Simulation summary

Q: What does PBEsol ΔSCF on r2SCAN+rVV10 geometries give for an O atom (in C4MoO4; bonded to C, and to 3 Ti of the surface; one of 3 alike) of reacted Mo(CO)6 (split into C4MoO4 (on Ti), C (on Ti), O (on Ti) and CO (on Ti)) on bare Ti(0001) (coverage 0.84 per nm²) (remark: its lab check passed, but had no case like this; other products may be lower)?
A: The core-level O 1s binding energy (from the Fermi level, calibrated to one measured line) is 532.30 eV.

Q: What does HSE06 ΔSCF on r2SCAN+rVV10 geometries give for a surface O atom (bonded to H and 2 Al, and to Ir of the adsorbate; donating an H bond to O; 0.1 Å above the adsorbate-free surface's top heavy atom; one of 2 alike) beside the adsorbed product of the step O-H* + Ir(acac)3 → O-Ir(acac)2* + Hacac on hydroxylated α-Al2O3(0001) termination with 15.3 μ-OH/nm² (coverage 0.73 × 10¹⁴ cm⁻²) (remark: its lab check passed, but had no case like this; the product may have lower forms)?
A: The core-level O 1s binding energy (from the vacuum level of the adsorbate-free surface, calibrated to one measured line) is 536.09 eV and the core-level O 1s binding-energy shift (relative to the substrate's own line) is 1.94 eV.

Task: estimate the r2SCAN ΔSCF on r2SCAN+rVV10 geometries result for a surface O atom (bonded to H and Si, and to Si of the adsorbate; donating an H bond to O; 0.1 Å below the adsorbate-free surface's top heavy atom) beside intact adsorbed SiF2 on α-quartz SiO2(0001) with 9.7 geminal silanols per nm² (coverage 0.70 per nm²) (remark: its lab check passed, but had no case like this).
Answer: core-level O 1s binding energy (from the vacuum level of the adsorbate-free surface, calibrated to one measured line) 538.85 eV, core-level O 1s binding-energy shift (relative to the substrate's own line) 0.84 eV, initial-state part of the O 1s shift (relative to the substrate's own line) 0.86 eV and final-state (screening) part of the O 1s shift (relative to the substrate's own line) -0.02 eV

Q: What does PBEsol ΔSCF on r2SCAN+rVV10 geometries give for an O atom (in Cl2OW; bonded to W, and to Rh of the surface) of reacted WOCl4 (split into Cl2OW (on Rh) and 2 × Cl (on Rh)) on bare Rh(111) slab (coverage 1.01 × 10¹⁴ cm⁻²) (remark: its lab check passed, but had no case like this; other products may be lower)?
A: The core-level O 1s binding energy (from the Fermi level, calibrated to one measured line) is 530.51 eV.

Q: What does PBEsol ΔSCF on r2SCAN+rVV10 geometries give for a surface O atom (bonded to 3 In, and to Ga of the adsorbate; 0.4 Å below the adsorbate-free surface's top heavy atom) beside the adsorbed product of the step O-H* + GaEt3 → O-GaEt2* + C2H6 on hydroxylated bixbyite In2O3(111) surface with 3.4 bridging OH groups per nm² (coverage 0.56 × 10¹⁴ cm⁻²) (remark: its lab check passed, but had no case like this; the product may have lower forms)?
A: The core-level O 1s binding energy (from the vacuum level of the adsorbate-free surface, calibrated to one measured line) is 534.30 eV and the core-level O 1s binding-energy shift (relative to the substrate's own line) is 0.25 eV.

Q: What does LAK ΔSCF on r2SCAN geometries give for an O atom (bonded to 3 Al at 1.73 to 1.82 Å; 2.8 Å from the defect's centre; 3.3 Å into the amorphous Al2O3 from the electrode's outer plane) at N on O's site (1.2 Å outside the electrode's outer plane) in a stack of amorphous Al2O3 capacitor with W(110) electrodes and 6.2 excess O atoms per nm² (remark: atoms' shifts narrowly missed their lab check; one small model of the interface; the stack has a lower, rebuilt form; the oxide's binding energies are probably too high)?
A: The core-level O 1s binding energy (from the Fermi level, calibrated to one measured line) is 531.93 eV.

Task: estimate the PBEsol ΔSCF on r2SCAN+rVV10 geometries result for an O atom (bonded to C and Ti, and to Ir of the surface; one of 3 alike) of intact adsorbed Ti(OMe)4 on bare Ir(111) slab (coverage 0.98 × 10¹⁴ cm⁻²) (remark: its lab check passed, but had no case like this).
Answer: core-level O 1s binding energy (from the Fermi level, calibrated to one measured line) 531.08 eV

Q: What does HSE06 ΔSCF on r2SCAN+rVV10 geometries give for a surface O atom (bonded to H and 2 La, and to Si of the adsorbate; donating an H bond to O; 0.2 Å above the adsorbate-free surface's top heavy atom) beside the adsorbed product of the step O-H* + Si2Cl6 → O-Si(SiCl3)Cl2* + HCl (SiCl3 = trichlorosilyl) on hydroxylated hexagonal La2O3(0001) surface at a coverage of 10.0 OH nm⁻² (coverage 0.83 × 10¹⁴ cm⁻²) (remark: its lab check passed, but had no case like this; one of several forms of this termination; the surface is metastable, as it has a lower form; the product may have lower forms; a little less sure, as it converged slowly)?
A: The core-level O 1s binding energy (from the vacuum level of the adsorbate-free surface, calibrated to one measured line) is 535.32 eV.

Task: estimate the PBEsol ΔSCF on r2SCAN+rVV10 geometries result for an O atom (in O3Ru; bonded to Ru, and to Si of the surface) of reacted RuO4 (split into O2Ru (on Ge and Si), O (on Ge and Si) and O (on Si)) on Si0.5Ge0.5(100)-(2×1), with one Cl on each dimer atom (coverage 0.82 per nm²) (remark: its lab check passed, but had no case like this; one random arrangement of the alloy; other products may be lower).
Answer: core-level O 1s binding energy (from the vacuum level of the adsorbate-free surface, calibrated to one measured line) 536.28 eV

Q: What does r2SCAN ΔSCF on r2SCAN+rVV10 geometries give for an O atom (in Cl2HHfO; bonded to H and Hf, and to Hf of the surface) of the adsorbed product of the step O-HfCl3* + H2O → O-HfCl2(OH)* + HCl (earlier: HfCl4 binds at O-H and loses Cl as HCl) on monoclinic HfO2(001) hydroxylated to 7.6 bridged OH groups/nm² (coverage 0.95 × 10¹⁴ cm⁻²) (remark: its lab check passed, but had no case like this; the product may have lower forms)?
A: The core-level O 1s binding energy (from the vacuum level of the adsorbate-free surface, calibrated to one measured line) is 537.23 eV, the core-level O 1s binding-energy shift (relative to the substrate's own line) is 1.93 eV, the initial-state part of the O 1s shift (relative to the substrate's own line) is 0.73 eV and the final-state (screening) part of the O 1s shift (relative to the substrate's own line) is 1.20 eV.

Task: estimate the RPBE ΔSCF on r2SCAN+rVV10 geometries result for an O atom (bonded to C and Hf, and to Mo of the surface; one of 3 alike) of intact adsorbed Hf(OEt)4 on bare Mo(110) slab (coverage 0.65 × 10¹⁴ cm⁻²) (remark: its lab check passed, but had no case like this).
Answer: core-level O 1s binding energy (from the Fermi level, calibrated to one measured line) 531.44 eV

Task: estimate the r2SCAN ΔSCF on r2SCAN+rVV10 geometries result for a surface O atom (bonded to Zn, and to Sn of the adsorbate; 0.5 Å above the adsorbate-free surface's top heavy atom) beside the adsorbed product of the step O-H* + SnBr4 → O-SnBr3* + HBr on hydroxylated wurtzite ZnO(0001) with a bridging OH density of 5.6 × 10¹⁴ cm⁻² (coverage 0.92 × 10¹⁴ cm⁻²) (remark: its lab check passed, but had no case like this; the slab has an unscreened polarization field; the slab's own field lowers the top's lines by roughly 0.2 eV against the substrate's; the product may have lower forms).
Answer: core-level O 1s binding energy (from the vacuum level of the adsorbate-free surface, calibrated to one measured line) 532.60 eV, core-level O 1s binding-energy shift (relative to the substrate's own line) -0.67 eV and initial-state part of the O 1s shift (relative to the substrate's own line) -0.58 eV

Q: What does r2SCAN ΔSCF on r2SCAN+rVV10 geometries give for a surface O atom (bonded to Zr, and to Ta of the adsorbate; accepting an H bond from O; 0.3 Å above the adsorbate-free surface's top heavy atom) beside the adsorbed product of the step O-H* + Ta(NtBu)(NEt2)3 → O-Ta(NtBu)(NEt2)2* + HNEt2 on hydroxylated monoclinic ZrO2(-111), with 4.5 bridging OH per nm² (coverage 0.75 per nm²) (remark: its lab check passed, but had no case like this; the product may have lower forms)?
A: The core-level O 1s binding energy (from the vacuum level of the adsorbate-free surface, calibrated to one measured line) is 534.45 eV, the core-level O 1s binding-energy shift (relative to the substrate's own line) is -0.21 eV, the initial-state part of the O 1s shift (relative to the substrate's own line) is -0.13 eV and the final-state (screening) part of the O 1s shift (relative to the substrate's own line) is -0.08 eV.

Q: What does r2SCAN ΔSCF on r2SCAN+rVV10 geometries give for an O atom (in C5HF6O2; bonded to C, and to Ga of the surface; O-C 1.32 Å, O-surface Ga 1.87 Å) of reacted hexafluoroacetylacetone (enol) (split into C5HF6O2 (on Ga and N) and H (on N)) on bare, unpassivated (10-10) GaN (coverage 1.01 × 10¹⁴ cm⁻²) (remark: its lab check passed, but had no case like this; other products may be lower)?
A: The core-level O 1s binding energy (from the vacuum level of the adsorbate-free surface, calibrated to one measured line) is 536.75 eV.

Task: estimate the r2SCAN ΔSCF on r2SCAN+rVV10 geometries result for an O atom (in C3H7AlO; bonded to C and Al, and to Ga of the surface) of the adsorbed product of the step O-H* + O-AlMe(OiPr)* → (O)2Al(OiPr)* + CH4 (earlier: AlMe2(OiPr) monomer binds at O-H and loses Me as CH4) on OH-terminated amorphous InGaZnO4 (6.9 OH nm⁻²) (coverage 0.86 × 10¹⁴ cm⁻²) (remark: its lab check passed, but had no case like this; one small patch, and a learned potential made the glass; the surface is metastable, as it has a lower form; the product may have lower forms).
Answer: core-level O 1s binding energy (from the vacuum level of the adsorbate-free surface, calibrated to one measured line) 536.96 eV, core-level O 1s binding-energy shift (relative to the substrate's own line) 2.41 eV, initial-state part of the O 1s shift (relative to the substrate's own line) 1.20 eV and final-state (screening) part of the O 1s shift (relative to the substrate's own line) 1.21 eV

Task: estimate the r2SCAN ΔSCF on r2SCAN+rVV10 geometries result for an O atom (bonded to S) of intact adsorbed MeSO3H on bare W(110) slab (coverage 0.88 × 10¹⁴ cm⁻²) (remark: its lab check passed, but had no case like this; at best metastable, as a reacted form is lower; a charge-transfer final state, so the main line may lie higher).
Answer: core-level O 1s binding energy (from the Fermi level, calibrated to one measured line) 532.56 eV